DFT results

| Crystal | Case | Functional | Shortest bond from adsorbate O to surface Ir [Å] |
|---|---|---|---|
| atomic O adsorbed on Ir(111) precovered with 5.8 CH per nm² | 1.03 nm² cell | rev-vdW-DF2 | 2.07 |